Computed values

With PBEsol, we obtain for Si: silicon with 1 O and 1 H added, and 1 Si removed, in charge state −1, structure cd5640 an energy change from the start of -0.54 eV.